DFT results

Task: estimate the r2SCAN on HSE06 geometries result for Be on Ga's site next to P on N's site in wurtzite GaN (space group P63mc) (charge 0, spin 1/2, about Cs symmetry, nucleus: Ga with 3 N at 1.92 to 1.93 Å and 1 P at 2.25 Å, 2.25 Å from the atom with the most spin) (remark: the isotropic part lacks core polarization; in a test radical the isotropic part was over 25% off the all-electron value).
Answer: Fermi contact term for ⁶⁹Ga -45.7 MHz and dipolar hyperfine coupling T(⁶⁹Ga) (A∥ = A_iso + 2T) 3.25 MHz

Q: What does r2SCAN+rVV10 give for the ligand transfer F* + Si(CH3)3(NMe2) → NMe2* + SiF(CH3)3, which hands NMe2 to a top Zr atom (originally bonded to 5 F and 3 O) on fluorinated (-111)-oriented slab of monoclinic ZrO2 with 18.0 × 10¹⁴ fluorine atoms per cm² (1.33 nm² cell) (remark: the starting site has a lower form; the surface is metastable, as it has a lower form)?
A: The bond length of the newly formed N–Zr bond in the product state is 1.98 angstrom.

Q: What does HSE06 give for interstitial H near the interface of GeO2 on Ge(001) (5.0 Å into the amorphous GeO2 from interface 1, bonded to 1 O at charge +1, bonded to 1 O at charge -1) (remark: one site in one model; a metastable level; includes a wider rearrangement of the stack; the H stays a proton, with its electrons on the stack's own atoms; not converged with the cell's size; this method missed its lab check)?
A: The offset ΔQ of the potential energy minima in the configuration coordinate diagram, 0/-1 is 10.7 amu^½ Å.

Task: estimate the harmonic transition-state theory on optB88-vdW//rev-vdW-DF2 result for CH3N(CH3)CH2CHN(CH3)CH3* dissociation into CH3N(CH3)CH2CH* and N(CH3)2* on the Co/Si-terminated CoSi2(110) surface (remark: the same calculation in rev-vdW-DF2 missed its lab check on barriers).
Answer: log₁₀ of the forward rate constant k_f (s⁻¹) at 200 °C 5.0, log₁₀ of the forward rate constant k_f (s⁻¹) at 300 °C 6.6, log₁₀ of the forward rate constant k_f (s⁻¹) at 400 °C 7.7 and log10(k_rev/s⁻¹) at 300 °C, per site at unit coverages -2.2

Task: estimate the r2SCAN on HSE06 geometries result for a Re(Hf) center in baddeleyite-type hafnium dioxide (charge +2, spin 1/2, about C1 symmetry, nucleus: O with 1 Re at 2.00 Å and 3 Hf at 2.20 to 2.33 Å, 2.0 Å from the atom with the most spin).
Answer: quadrupolar coupling constant χ of oxygen-17 -4.29 MHz and net unpaired spin inside the atomic Voronoi polyhedron 0.028 electrons

Q: What does LAK on r2SCAN geometries give for F-43m InAs containing 2.8×10²⁰ cm⁻³ of N_As defects (1.56% of As sites) (periodic array of neutral dopants, at the undoped r2SCAN+rVV10 lattice, no spin-orbit coupling) (remark: the same calculation in HSE06 missed its lab check)?
A: The computed energy gap change due to doping, between the band edges of host character is -0.212 eV.

Q: What does ωB97M-V/SMD//B3LYP-D4 with no outer waters give for aqueous [Sn(C2O4)2(H2O)2] (octahedral, singlet, ligand bound by 4 carboxyl O; ligand, in any protonation state: oxalate)?
A: The intrinsic atomic orbital (IAO) charge of the Sn atom is 2.06 e, the mean intrinsic atomic orbital charge per oxalate ligand is -1.28 e, the mean IAO partial charge on the H₂O ligands is 0.25 e and the charge of the most positive hydrogen atom in the intrinsic atomic orbital basis is 0.465 e.

Task: estimate the r2SCAN+rVV10 result for the band of the symmetric W-F stretch of F bonded to W (one mode per cell) at the reacting site after the step O-SiMe3* + WF6 → O-WF5* + SiMe3F (earlier: SiMe3(NMe2) binds at O-H and loses NMe2 as HNMe2) on α-cristobalite SiO2(101) with 4.9 single silanols per nm² (1.6 nm² cell) (remark: the product may have lower forms).
Answer: ⟨d⟩ of the stretching bonds 1.847 angstrom and interatomic force constant along the bond axis, from the Cartesian Hessian 26.5 eV/Å²

Q: What does harmonic transition-state theory on RPBE//rev-vdW-DF2 give for the reaction Ni(CH2CHCH2)2* → Ni(CH2CHCH2)* + CH2CHCH2* on Si-terminated NiSi2(111) precovered with 5.2 CH2CHCH2 per nm² (1.15 nm² cell) (remark: the surface itself rearranges; it may split as it lands; the layer has a lower arrangement that the search missed; the layer rearranges into a higher form than its reference, and a lower one may exist; the search may have missed a lower arrangement of the layer; may be too fast, as any rise to the separated fragments isn't counted; the reactant is unbound in this method, so this means little)?
A: The log₁₀ of the forward rate constant k_f (s⁻¹) at 200 °C is -11.0, the log₁₀ of the forward rate constant k_f (s⁻¹) at 300 °C is -7.3 and the log₁₀ of the forward rate constant k_f (s⁻¹) at 400 °C is -4.8.

Q: What does r2SCAN+rVV10 on rescaled PBEsol geometries give for the H adatom on the (110) surface of cubic ruthenium monoaluminide (RuAl) (space group Pm-3m) (unreconstructed, with the step along [1-11], on the vicinal (5 4 -1) surface with terraces 10.9 Å wide, one H per 10.3 Å of step, with H at the step, bonded to 1 Ru of the step's foot and 1 Ru of the terrace) (remark: not checked against measurements; run without spin, though a magnetic state may lie lower)?
A: The energy relative to the most stable terrace site is 0.06 eV.

Task: estimate the PBEsol at r2SCAN's lattice result for a nearest-neighbor Mg(Ga)–N(O) pair in beta-gallia (charge +3, at a 6-fold site of Ga and a 3-fold site of O, C1 symmetry).
Answer: average distance between the defect N atom and 2 neighboring O atoms 1.347 angstrom

Task: estimate the RPBE//rev-vdW-DF2 result for SiHCl2 adsorbed on Si-terminated MnP-type RhSi(011) (axes b < a < c) precovered with 4.4 PF3 per nm² (1.58 nm² cell) (remark: the same calculation in rev-vdW-DF2 missed its lab check on clean surfaces).
Answer: E_f [HCl(g)/SiH4(g)/H2(g) reference] 0.07 eV